crystal, theory, remark, result
Pnma NiGe(001) on I4/mmm Ca4As2O(101), r2SCAN+rVV10, this method failed a lab check: work of separation, work of separation 1.33 J/m²
NbIr(100) on top of Ho₂O₂Se(01-11), r2SCAN+rVV10, this method failed a lab check: work of separation, work of separation 2.03 J/m²
KDyS₂(10-14) on top of rhombohedral GeTe(11-20), r2SCAN+rVV10, -, work of separation 0.44 J/m²; shortest distance across 2.43 Å; interface dipole -0.90 eV
Cr(110) bonded to Nb₂C(0001) (anti-CdI2 structure), r2SCAN+rVV10, -, work of separation 5.05 J/m²; work of adhesion (at most twice the metal's surface energy) 5.05 J/m²; spacing 2.39 Å
NbAs(101) on top of ThSiO₄(100), r2SCAN+rVV10, this method failed a lab check: work of separation, work of separation 1.50 J/m²
Zr(0001) bonded to La₂O₃(0001) (A-type sesquioxide structure), r2SCAN+rVV10, this method failed a lab check: a work of adhesion's change between two substrates, work of separation 1.71 J/m²; work of adhesion (at most twice the metal's surface energy) 1.71 J/m²; contact angle 97 degrees
C2/m CuAl(001) on Pnnm FeAs2(101), r2SCAN+rVV10, this method failed a lab check: work of separation, work of separation 2.24 J/m²
GdSb(100) on top of ZrSiSe(001), r2SCAN+rVV10, -, work of separation 0.47 J/m²; shortest distance across 3.00 Å; contact potential -0.78 eV
In(101) bonded to B-terminated W₂B(001) (CuAl2 structure), r2SCAN+rVV10, -, work of separation 1.85 J/m²; work of adhesion (at most twice the metal's surface energy) 1.03 J/m²; contact angle 0 degrees; spacing 1.94 Å
LuS(100) on top of BaCu₂S₂(100), r2SCAN+rVV10, this method failed a lab check: work of separation, work of separation 1.62 J/m²
LuRh₂(110) on top of La₂Hf₂O₇(110), r2SCAN+rVV10, this method failed a lab check: work of separation, work of separation 1.43 J/m²
rhombohedral Ga₂O₃(0001) on top of Li₂O(111), r2SCAN+rVV10, -, work of separation 1.51 J/m²; shortest distance across 1.87 Å; interface dipole 2.83 eV